zinc-blende GaP, O–Te complex (O_P–Te_P), charge +1, spin 1/2, about C1 symmetry, nucleus: P with 4 Ga at 2.34 to 2.36 Å, 2.36 Å from the atom with the most spin; DD-PBE0 on HSE06 geometries (remark: this charge is never the stable one; the isotropic part lacks core polarization); isotropic ³¹P hyperfine coupling a: 67.1 MHz; axial ³¹P hyperfine coupling b (A∥ = a + 2b): 13.0 MHz
reactant complex of the gas-phase protolysis WH2Cp2 + HBr → WHCp2Br + H2, singlet; PBE0-D3(BJ)//ωB97X-D3(BJ) (remark: not checked against measurements); enthalpy at 298 K relative to the separated reactants: -41.3 kJ/mol
gaseous SiF3(NMe2), name: (dimethylamino)trifluorosilane; binary-encounter-Bethe (BEB) theory on G0W0 levels//ωB97X-D3(BJ) (remark: not checked against measurements); total electron-impact ionization cross section at 70 eV: 12.9 Å²; total electron-impact ionization cross section at 100 eV: 13.3 Å²; total electron-impact ionization cross section at 200 eV: 11.3 Å²; total electron-impact ionization cross section at 500 eV: 7.08 Å²; total electron-impact ionization cross section at 1000 eV: 4.40 Å²
hydroxylated monoclinic HfO2(-111) surface (2.3 terminal OH/nm², 2.3 bridging OH/nm²), O atom (bonded to C and Ti; one of 2 alike) of intact adsorbed Ti(OiPr)4, coverage 0.57 per nm²; PBEsol ΔSCF on r2SCAN+rVV10 geometries (remark: its lab check passed, but had no case like this); core-level O 1s binding energy (from the vacuum level of the adsorbate-free surface, calibrated to one measured line): 536.15 eV; core-level O 1s binding-energy shift (relative to the substrate's own line): 0.80 eV
Ru(0001)-p(2×2)-O (θ = 1/4, hcp sites), Cl atom (bonded to W, and to 2 Ru of the surface) of intact adsorbed WCl5, coverage 0.99 per nm²; r2SCAN+rVV10; bond length Cl-W: 2.55 Å; bond length Cl-Ru (to the surface): 2.46 Å; height above the adsorbate-free surface's top heavy atom: 1.0 Å
gaseous HfCp(NH2)3, name: triamido(cyclopentadienyl)hafnium; binary-encounter-Bethe (BEB) theory on G0W0 levels//ωB97X-D3(BJ) (remark: not checked against measurements); total electron-impact ionization cross section at 70 eV: 26.1 Å²; total electron-impact ionization cross section at 100 eV: 25.3 Å²; total electron-impact ionization cross section at 200 eV: 20.0 Å²; total electron-impact ionization cross section at 500 eV: 11.7 Å²; total electron-impact ionization cross section at 1000 eV: 7.07 Å²
Al/H co-substituted tetragonal ZrO2 of space group P42/nmc, with Al on 3.12% of cation sites and H on 1.56% of anion sites, stress-free, one quasi-random Zr31AlO63H cell; DFT (LDA) (remark: the same calculation in r2SCAN+rVV10 missed its lab check); mean static permittivity (at fixed strain): 36.9; lowest principal static permittivity (at fixed strain): 21.9; middle principal static permittivity (at fixed strain): 43.7; highest principal static permittivity (at fixed strain): 45.0
Sn-for-Ga substitution near the interface of a-SiO2 capping a-InGaZnO4 (model 2), 6.3 Å into the amorphous InGaZnO4 from interface 1, at a site bonded to 4 O, Fermi level at the VBM of amorphous InGaZnO4, against grey Sn and α-Ga; HISS (remark: one site in one model; a hybrid's energy for a metal is a doubtful reference; not checked against measurements); formation energy (charge +1): -1.19 eV